{"compound": "gaseous TeH(NiPr2)⁻", "system": "doublet, in loosely held pieces, anion of: (diisopropylamido)hydridotellurium", "method": "ωB97X-D3(BJ)", "minimum interatomic separation between Te and H [Å]": 1.662, "distance between Te and N [Å]": 4.752}